formula; symmetry; case; theory; result
orthorhombic SrMg2Se4; Immm; -; AFQMC on cohesion (against r²SCAN+rVV10); ΔE_coh (AFQMC − DFT) -0.14 eV atom⁻¹
cubic TiWMn2; Fm-3m; (100) surface, spin polarisation off; r²SCAN; surface energy 3.94 J m⁻²